| Compound | Symmetry | Method | Result |
|---|---|---|---|
| Br1 Cr1 Ga1 O4 V1 | C2/m | r2SCAN+U | density 4.94 g/cm³; energy above competing phases 66 meV/atom |
| ordered Ga0.5Al0.5Ge2As | R3m | r2SCAN+rVV10 | density 4.91 g/cm³; energy above competing phases 30 meV/atom; cohesive energy 3.87 eV/atom |
| Al2 Nb5 Ni1 | I4/mcm | PBEsol | density 7.38 g/cm³; energy above competing phases 60 meV/atom; states at Fermi level 0.74 per eV per atom |
| Al2 As3 Ga1 | I-4m2 | r2SCAN+rVV10 | density 4.26 g/cm³; energy above competing phases 3 meV/atom; cohesive energy 3.83 eV/atom |